DFT results

Crystal; Symmetry; Method; Compression modulus [GPa]
Au2ThRb2S4; #12; PBEsol; 35
Cr7V; #139; PBEsol; 272
CdBa2SeO6; #225; PBEsol; 128
Sn3TeSe5; #146; LDA; 36